First-principles data

With r²SCAN+rVV10, we obtain for Zr7O11N2 (P1) an incompressibility of 213 GPa. Calculations on Zn2GaV3O11 (zinc gallium vanadium oxide) (#2) with r2SCAN yield an incompressibility of 137 GPa. Calculations on nevskite (BiSe) (P-3m1) with r²SCAN+rVV10 yield an incompressibility of 36 GPa. With r²SCAN+rVV10, we obtain for CuGa3As2Se2 (#115) an incompressibility of 74 GPa. Calculations on Mg2NbN3 (magnesium niobium nitride) (#15) with r²SCAN+rVV10 yield an incompressibility of 158 GPa. Calculations on Sr2Hf3O8 (strontium hafnium oxide) (#12) with r2SCAN yield an incompressibility of 119 GPa. Calculations on PbGe7 (lead germanide) (#215) with r2SCAN yield an incompressibility of 60 GPa. With r²SCAN+rVV10, we obtain for LaAl2Ge2 (P-3m1) an incompressibility of 75 GPa. Calculations on ZrOsGe (zirconium osmium germanide) (#189) with r2SCAN yield an incompressibility of 213 GPa. With PBEsol, we obtain for HfZr3N4 (R-3m) an incompressibility of 273 GPa. With r2SCAN, we obtain for La3Mg4Si4 (Immm) an incompressibility of 64 GPa. Calculations on MnTh4O4Se5 (#139) with r2SCAN yield an incompressibility of 104 GPa.